InGa2AlO6 (R3), R3 order with 23% unlike pairs by DFT (PBE) → theoretical density 5.968 g/cm3, average nearest-neighbor distance 1.953 Å, unit-cell parameter a 5.119 Å, c-axis length 27.75 Å